First-principles data

crystal; case; functional; remark; result
PrH2(110) (Fm-3m) contact on PbO(100) (Pbcm); -; r²SCAN+rVV10 with HSE06 band edges; "this method failed a lab check: a barrier's change between two metals on one substrate; 4f levels left out"; "Schottky barrier height for electrons -0.01 eV; Schottky barrier height for holes 2.91 eV"
monolayer MoSSe (S side down) on Ir(100); -; r²SCAN+rVV10 with HSE06 band edges; this method failed a lab check: a barrier's change between two contacts, against spectra; "Schottky barrier height for electrons 0.742 eV; Schottky barrier height for holes 1.205 eV"
Pd/BeTe(110) Schottky contact; -; r²SCAN with HSE06 band edges; "this method failed a lab check: a barrier's change between two contacts on one III–V crystal; this method failed a lab check: a barrier's change between two nitrides or other such compounds on Si or Ge"; "Schottky barrier height for electrons 1.90 eV; Schottky barrier height for holes 0.51 eV"
Ti3Se4(10-10) (P63/m) contact on Ga7Te10(01-12) (R32); -; r²SCAN+rVV10 with HSE06 band edges; this method failed a lab check: a barrier's change between two metals on one substrate; "Schottky barrier height for electrons 0.48 eV; Schottky barrier height for holes 1.01 eV"
W(110) on KBr(001) (rock salt structure); -; r²SCAN+rVV10 with HSE06 band edges; -; Schottky barrier height for electrons 1.96 eV
C substituting for Ge or Si at the NiSi0.5Ge0.5(10-1)/Si0.5Ge0.5(111) interface; 1.88×10¹⁴ cm⁻²; HSE; "another sort of site lies lower; a nearly equal site gives another shift; this method puts another site lower; an idealized interface; the same calculation in r2SCAN failed its lab check"; "n-type Schottky barrier height 0.68 eV; Φ_Bp 0.24 eV"
amorphous Ti0.7Si0.3O1.22N0.52 on 4H-SiC; -; r²SCAN with hybrid band edges; "a learned potential made the glass; this method failed a lab check: barrier for electrons"; conduction band discontinuity (barrier for electrons) -0.342 eV
a-Sc0.7Ba0.3O0.82N0.35/AlGaAs2 insulator-semiconductor interface; -; r²SCAN with hybrid band edges; "a learned potential made the glass; this method failed its lab check"; "conduction band discontinuity (barrier for electrons) 0.566 eV; valence band discontinuity (barrier for holes) 1.17 eV"